compound & symmetry & theory & L* & a* coordinate in CIELAB color space & b* value & C* value in CIELAB color space \\
\hline
Ta2Co3P & P63/mmc & r2SCAN & 77 & 5 & 1 & 5 \\
Ca3Ag2Ga4 & C2/m & r2SCAN & 85 & -2 & 5 & 5 \\
NaVSe2 & R-3m & r2SCAN & 60 & 0.00 & -2 & 2 \\
Sr2Ag3Sn6 & P-62m & r2SCAN & 82 & 6 & -2 & 6 \\